{"compound": "diamond cubic silicon", "space_group": "Fd-3m, no. 227", "system": "substitutional potassium, neutral, 1 unpaired electron, K relaxed off the site, 1e20 defects/cm³", "method": "PBEsol (partly with r2SCAN force constants) + T-matrix and Boltzmann transport", "remark": "the same calculation in r2SCAN missed its lab check; leaves out scattering by the defect's spin or reorientation; from a small supercell, whose images affect the defect strongly; rough, as an atom is too loosely held to be harmonic; rough, as it relaxed to another structure than r2SCAN's; that move may be an artifact of one k-point; sensitive to a small gap between the defect's levels", "phonon thermal conductivity at room temperature with mean free paths limited to 20 nm by boundary scattering [W m⁻¹ K⁻¹]": 9.62, "phonon thermal conductivity at room temperature with mean free paths limited to 100 nm by boundary scattering [W m⁻¹ K⁻¹]": 15.1, "phonon thermal conductivity at room temperature with mean free paths limited to 1000 nm by boundary scattering [W m⁻¹ K⁻¹]": 20.1}
{"compound": "In2O3 in the amorphous phase", "system": "In atom (bonded to 5 O; 3.30 Å from the defect) at interstitial H (charge -1; as H on metal; nearest metals In at 1.9 Å, In at 2.0 Å, In at 2.8 Å, In at 3.0 Å and In at 3.3 Å)", "method": "r²SCAN", "remark": "such values missed their lab check, which had only other elements; a learned potential made the glass; usually not the lowest form at this charge", "¹¹⁵In nuclear quadrupole coupling constant (C_Q) [MHz]": 203, "electric field gradient asymmetry parameter": 0.62}
{"compound": "adsorbed Sn monomer at a type-B step (triangular microfacet) on Ag(111)", "method": "r2SCAN+rVV10", "remark": "the adatom is metastable, as it's lower once it enters or rearranges the surface", "minimum Ag distance at the step's foot [Å]": 2.83, "Bader partial charge at the base of the step [e]": 0.27, "absolute value of the Hirshfeld magnetic moment at the step's foot [μ_B]": 0.00}
{"compound": "monoclinic gallium oxide", "system": "vanadium replacing gallium, on the Ga site with 4 O neighbours at a mean 1.84 Å, net spin 0 μB at charge +2 and 1 μB at charge +1, in a metastable form at charge +1", "method": "HSE06", "remark": "the host also self-traps holes; such barriers missed their lab check, and real ones can be far lower", "classical hole capture barrier at charge +1 from the configuration coordinate diagram [eV]": 0.09, "hole capture barrier from Marcus theory (initial charge state +1) [eV]": 0.08}
{"compound": "initially bare β-Si3N4(10-10), after replacing 3.0 N per nm² by 3 Br each", "system": "reaction N(surface) + 3 HBr(g) → 3 Br(surface) + NH3(g), 1.32 nm² cell", "method": "HSE06//r2SCAN+rVV10", "remark": "not checked against measurements; a rebuilt layer, which a real surface needn't reach; this coverage is unstable against its neighbours, or a lower structure was missed", "integral reaction energy at this coverage, averaged from zero coverage [eV]": -3.68, "mean reaction energy between 2.3 nm⁻² and this coverage [eV]": -1.56}
{"compound": "H abstraction from cod, Cu(hfac)(cod)* → Cu(cyclo[CH2CH2CHCHCH2CHCHCH])(hfac)* + H*, on CH3-covered (3.8 nm⁻²) θ-CuAl2(001) terminated by Al", "system": "1.83 nm² cell, cod: 1,5-cyclooctadiene, hfac: hexafluoroacetylacetonate", "method": "r2SCAN+rVV10//rev-vdW-DF2", "remark": "the same calculation in rev-vdW-DF2 missed its lab check on clean surfaces' barriers; the surface itself rearranges; a bond is so stretched that an adsorbate may be little more than its pieces; an adsorbed state may be short-lived; it may split as it lands; the search may have missed a lower arrangement of the layer", "activation barrier relative to the adsorbed reactant [eV]": 2.06}
{"compound": "c-boron nitride", "system": "pair made of magnesium replacing boron and magnesium replacing boron, charge 0, spin 1, about C2v symmetry, nucleus: B with 4 N at 1.50 to 1.63 Å, 3.44 Å from the atom with the most spin, mean of 2 alike", "method": "HSE06", "remark": "probably depends on the cell's size; in a test radical the isotropic part was over 25% off the all-electron value", "smallest-magnitude principal value of the ¹¹B hyperfine tensor [MHz]": -4.96, "¹¹B principal hyperfine component A2 (intermediate in magnitude) [MHz]": -6.12, "largest-magnitude principal value of the ¹¹B hyperfine tensor [MHz]": -6.42, "core-polarization correction to the ¹¹B Fermi-contact hyperfine coupling [MHz]": 0.15}
{"compound": "transition state for the gas-phase ligand-exchange reaction Rh(CH2CHCH2)(CO)2 + In(CH3)3 → Rh(CH3)(CO)2 + In(CH2CHCH2)(CH3)2", "system": "singlet path", "method": "ωB97X-D3(BJ)", "r_Rh–C (breaking bond) [Å]": 2.19, "bond order (Mayer) of the Rh–C bond undergoing cleavage": 1.31, "r_In–C (breaking bond) [Å]": 2.41, "bond order (Mayer) of the In–C bond undergoing cleavage": 0.36, "interatomic distance R(Rh-C) of the incipient bond [Å]": 2.28, "MBO(Rh···C) for the bond being formed": 0.67}
{"compound": "o-phase Hf0.5Zr0.5O2 with W(001) top and bottom electrodes and 6.0 added O per nm²", "system": "O atom (bonded to 2 W at 2.19 to 2.20 Å and 2 Hf at 2.23 to 2.25 Å; 2.6 Å from the defect's centre; 1.6 Å into the orthorhombic Hf0.5Zr0.5O2 from the electrode's outer plane that the polarization points away from) at an O vacancy (1.4 Å outside the electrode's outer plane that the polarization points away from) in a stack", "method": "PBEsol ΔSCF on r2SCAN geometries", "remark": "atoms' shifts narrowly missed their lab check; one small model of the interface; the stack has a lower, rebuilt form; atoms move off their sites; the defect has rebonded away from its first site", "O 1s CLS vs. the same atom with the defect absent [eV]": 0.73, "O 1s core-level shift in the initial-state approximation, with respect to the same atom in the absence of the defect [eV]": 0.71, "core-hole screening contribution to the O 1s shift with respect to the same atom in the absence of the defect [eV]": 0.02}
{"compound": "Sb on W's site in amorphous Ta40W35Si25", "system": "mean over sites", "method": "RPBE on r2SCAN geometries", "remark": "not checked against measurements; a learned potential made the glass; some hops end in hardly any well; only 1 site gave a value; sites were chosen for an easy hop of the host's atom", "vacancy exchange barrier with a neighboring W vacancy [eV]": 0.79, "Q − Q_self for the vacancy hop, with W as the self-diffusing atom (barrier difference less binding) [eV]": -2.07}
{"compound": "monolayer of MoS2, then modified (S replaced by 2 O: 2.9 per nm²)", "system": "recoil ejection of S from the surface, kick along the outward normal to the S atom, which has 4 S-Mo bonds to the surface and lies 2.17 Å below the highest atom, 1.40 nm² cell at 0 K, one trajectory after a recoil of 7.75 eV", "method": "r2SCAN molecular dynamics", "outward normal displacement of S at t = 8.1 fs [Å]": 0.54, "outward normal displacement of S at t = 17.57 fs [Å]": 1.06, "outward normal displacement of S at t = 27.66 fs [Å]": 1.50, "outward normal displacement of S at t = 43.21 fs [Å]": 2.03, "outward normal displacement of S at t = 61.12 fs [Å]": 2.53, "outward normal displacement of S at t = 82.12 fs [Å]": 3.03}
{"compound": "isolated slab with 6 metal-atom layers built from bulk ferroelectric Pca21 HfO2 in the (001) orientation", "system": "polar axis c, 1×2 cell, with 2 × (OH⁻ added on the positive face and H⁺ added on the negative face), doped with 1 Zr for Hf per 52 Å² cell, dopants in the middle layers", "method": "r2SCAN+rVV10", "remark": "not checked against measurements", "mean doping-induced bond-vector change in cation layer 1 from the positive polar face [Å]": 0.00, "mean doping-induced bond-vector change in cation layer 2 from the positive polar face [Å]": 0.01, "mean doping-induced bond-vector change in cation layer 3 from the positive polar face [Å]": 0.01, "mean doping-induced bond-vector change in cation layer 4 from the positive polar face [Å]": 0.01, "mean doping-induced bond-vector change in cation layer 5 from the positive polar face [Å]": 0.00, "mean doping-induced bond-vector change in cation layer 6 from the positive polar face [Å]": 0.00}